- borosilicate glass with four B to 15 Si (modelled as Si30B8O72), reaction Si-O + H2 → Si-H + H-O of one molecule with one Si-O bond, at one 1.62 Å bond picked for a low transition state, with the attacked Si bonded to 4 O, and the leaving O to 1 B and 1 Si at an angle of 136° to the bond, before the molecule comes: r2SCAN+rVV10 (remark: the glass is a bond-switching model) Bader effective charge of the Si being attacked 3.26 e, AIM charge on the departing oxygen atom -1.63 e
- a-Si:H with 10 at.% H (H12Si108 model), reaction Si-Si + H2S → Si-SH + H-Si of one molecule with one Si-Si bond, at one 2.39 Å bond picked for a low transition state, with the attacked Si bonded to 4 Si, and the leaving Si to 4 Si at angles of 94°, 120° and 124° to the bond, at the transition state: r2SCAN+rVV10 (remark: a learned potential made the glass; other bonds change too) Bader effective charge of the Si being attacked 0.52 e, AIM charge on the departing silicon atom -0.01 e, Bader charge of the molecule-derived S -0.34 e, AIM charge on the hydrogen atom being transferred -0.36 e
- amorphous HfSiO4, reaction Si-O + HCl → Si-Cl + H-O of one molecule with one Si-O bond, at one 1.6 Å bond picked for a low product, with the attacked Si bonded to 4 O, and the leaving O to 2 Si at an angle of 130° to the bond, before the molecule comes: r2SCAN+rVV10 (remark: a learned potential made the glass) Bader effective charge of the Si being attacked 3.25 e, AIM charge on the departing oxygen atom -1.63 e
- amorphous SiO2 of low density, reaction Si-O + HCl → Si-Cl + H-O of one molecule with one Si-O bond, at one 1.62 Å bond picked for a low transition state, with the attacked Si bonded to 4 O, and the leaving O to 2 Si at an angle of 129° to the bond, at the transition state: r2SCAN+rVV10 (remark: the glass is a bond-switching model; the attacked bond doesn't fully break) Bader effective charge of the Si being attacked 3.23 e, AIM charge on the departing oxygen atom -1.56 e, Bader charge of the molecule-derived Cl -0.64 e, AIM charge on the hydrogen atom being transferred 0.59 e